Calculated properties

HSE12s run on Nb₃VB₄ (space group Pc) (remark: doubtful: it includes the strain energy of another functional's geometry) finished: mixing enthalpy with respect to I41/amd VB and I41/amd NbB = 55.04 meV/atom